formula  space group  case  theory  remark  result  measured
NiO2  -  nanosheet  LDA  -  conduction band minimum below the vacuum level 7.0 eV  -
orthorhombic B6Co2HfTi  #38  (1+1) SL  r2SCAN+rVV10  -  cell volume per atom 9 Å^3/atom  -
tetragonal Cl2CrFIn  #123  -  vdW-DF2  doubtful: it includes the strain energy of another functional's geometry  ΔEf -1.7 eV atom⁻¹  -
tetragonal Ag2AlCo4Sn  #123  (1+1) SL  PBEsol  -  ΔEf 0.1 eV atom⁻¹  -
trigonal In3Pt2  #164  -  r2SCAN  -  lattice parameter along the a axis 4.569 Å; length of lattice vector c 5.585 Å; mass density 12.08 g/cm³; mean nearest-neighbour (NN) spacing 2.737 Å; mean nearest-neighbour (NN) distance of platinum for a coordination number of 11 2.917 Å  a = 4.53, c = 5.51 Å (D5_13)
triclinic SSeSn2  #2  (2+2) SL  rev-vdW-DF2  -  cell volume per atom 26 Å^3/atom  -
monoclinic BiO4Ta  #13  -  r2SCAN  -  ΔEf -2.4 eV atom⁻¹  -
PbSe2Zn  -  nanosheet  rev-vdW-DF2  -  calculated smallest direct gap 0.576 eV  -
rhombohedral Li4ReS6W  #148  (1+1) SL  LDA  doubtful: it includes the strain energy of another functional's geometry  ΔEf -0.9 eV atom⁻¹  -
GeSiC  I-4m2  -  vdW-DF2  -  cell volume per atom 15 Å^3/atom  -
orthorhombic Ce2NiZn3  #25  -  PET-OMat-S (machine-learned potential)  -  bulk elastic modulus 58 GPa  -
tetragonal Co2CrRu  #119  -  HSE06  doubtful: it includes the strain energy of another functional's geometry  ΔEf 0.9 eV atom⁻¹  -